## orthorhombic PbCN₂ in Pnma, atomically thin sheet, 2-layer slab
r2SCAN+rVV10 results
cleavage energy Ecl: 0.43 J/m2

## Hf2Mn3Ge in R-3m, neutral Hf vacancy, 24-atom cell, from the pure elements
r²SCAN results
remark: doubtful
ΔEf: 3.37 eV

## beta-GaSe, B-on-Ga substitution, 1 out of 16
PET-OMat-S+D3(BJ) (machine-learned potential) results
energy of substitution: 1.67 eV

## monoclinic LaTaO4 in P21/c, Sn substituting for Ta, 1 in 4
LDA results
remark: doubtful: it includes the strain energy of another functional's geometry
energy of substitution: 6.70 eV

## orthorhombic PtNiCuAl in Pmmm
SOGGA11 results
density of electronic states g(E) within roughly 0.4 eV on either side of the Fermi level: 0.339 states/eV per atom

## monoclinic K₂VBr₆ in C2/m, (110) surface plane, film 11.7 angstroms in thickness
r2SCAN+D3(BJ)-ATM results
surface energy σ: 0.14 J/m2

## orthorhombic Ta₅Cr in Cmmm
PBEsol results
density of electronic states g(E) within roughly 0.4 eV on either side of the Fermi level: 1.185 states/eV per atom

## Ti2NbPd9 in P4/mmm, neutral Pd vacancy (site 4 of 4), 48-atom cell
r²SCAN results
density of electronic states g(E) within roughly 0.4 eV on either side of the Fermi level: 1.006 states/eV per atom